Calculations on the third transition state in the aqueous cleavage of the Ge-Ge bond of GeH(GeH3)(OH)-GeH3 (a cluster model of germanium) by water (helped by NH3) (3 further explicit waters, etchant at 1 mol/L, associative path; at this point: H transfer) with B3LYP-D4/C-PCM yield a Ge–Ge_LG distance (LG: leaving group) of 4.192 angstrom and an imaginary frequency (absolute value) of 1398 1/cm.

With B3LYP-D4/C-PCM, we obtain for the first intermediate in the aqueous cleavage of the Ge-Ge bond of Ge(GeH3)(OH)2-GeH3 (a cluster model of germanium) by water (4 further explicit waters, in pure water, associative path; at this point: adduct) a Ge–Ge_LG distance (LG: leaving group) of 2.447 angstrom.

With B3LYP-D4/C-PCM, we obtain for the transition state in the aqueous oxidation of the Ge-Ge bond of Ge(OH)3-GeH3 (a cluster model of germanium) by ClO⁻ (3 further explicit waters, etchant at 1 mol/L, one-step oxidation; at this point: 2 Ge-O bonds form, Ge-Ge breaks and O-Cl breaks) a Ge–Ge_LG distance (LG: leaving group) of 2.564 angstrom, an imaginary frequency (absolute value) of 375 1/cm, an internuclear distance of the nascent Ge–O bond of 1.951 angstrom and an angle of the bond being formed to the leaving-group bond of 67 deg.

With B3LYP-D4/C-PCM, we obtain for aqueous Ge(OH)-Ge at a corner of a ten-atom cage cut from germanium and capped with H, as on a (111) face (prior to attack on the bond marked by the dash) a Ge–Ge_LG distance (LG: leaving group) of 2.448 angstrom.